Simulation summary

RPBE ΔSCF on r²SCAN+rVV10 geometries predicts that a surface Mo atom (bonded to 10 Mo, and to Mo and Cl of the adsorbate; level with the adsorbate-free surface's top heavy atom; one of 3 alike) beside the adsorbed product of the step MoCl5 → MoCl4* + Cl* on bare Mo(110) (coverage 0.89 per nm²) (remark: its lab check passed, but had no case like this; the product may have lower forms) has a core-level Mo 3d5/2 binding energy (from the Fermi level, calibrated to one measured line) of 227.71 eV and a core-level Mo 3d5/2 binding-energy shift (relative to the substrate's own line) of -0.18 eV.